ScSe5 (space group Cmcm); r²SCAN+rVV10; shear modulus: 10 GPa; tensile modulus: 26 GPa
ZnGeN2 (space group Pmc21), temperature: 300; Boltzmann equation in PET-MAD, on a structure that the potential relaxed and DFT didn't; direction-averaged lattice thermal conductivity at 300 K from the phonon BTE with a machine-learning interatomic potential: 75.37 W/(m·K); lattice thermal conductivity along the most conductive direction at 300 K from the Boltzmann transport equation with a machine-learned potential: 83.28 W/(m·K); lowest directional lattice thermal conductivity at 300 K from the Boltzmann transport equation with a machine-learning interatomic potential: 66.90 W/(m·K); ratio of maximum to minimum directional lattice thermal conductivity at 300 K from the Boltzmann transport equation with a machine learning interatomic potential: 1.24; κL,avg (300 K, isotopically pure, BTE, MLIP): 84.51 W/(m·K); mode-averaged relative phonon linewidth ⟨Γ/ω⟩ (MLFF + BTE, 300 K): 0.58 %
stannite-type SnHgCu2Te4 (102); r2SCAN; surface energy γ: 0.35 J m⁻²
NbW3 intermetallic (space group Pm-3n), (100) facet; r2SCAN; vacuum work function: 4.32 eV
ZrTaB4 (space group R-3m); r2SCAN; cell volume per atom: 10.0 Å³ per atom
stishovite (SiO2) (space group P42/mnm), (110) surface; r2SCAN; surface energy γ: 1.43 J m⁻² [expt.: SiO2 (amorphous): mean surface energy 0.27 J/m² (surface enthalpy)]
cristobalite-like GeSe2 (space group I-42d); r²SCAN+rVV10; enthalpy of formation: -0.30 eV/atom [expt.: GeSe2 (phase not stated): formation enthalpy -93.2 kJ/mol (298.15 K)]
Lu3YC3 (space group R3c); r2SCAN; enthalpy of formation: -0.47 eV/atom
Ba2BiO (barium bismuth oxide) (space group Fd-3m); r²SCAN+rVV10; energy width of the hyperbolic regime: 0.00 eV; C*: 7; CIELAB L*: 44; colour coordinate a*: 4; CIE 1976 colour parameter b*: -5; minimum plasma frequency over polarization directions: 1.86 eV
Sb4TeSe5 (space group P21), (010) surface; r²SCAN+rVV10; surface energy γ: 0.20 J m⁻²
full-Heusler AlTiRu2; r²SCAN, from the optical spectrum; plasma frequency of the Drude term: 4.84 eV
YLaO2Te (110) (space group I4mm); r2SCAN; surface energy γ: 1.13 J m⁻²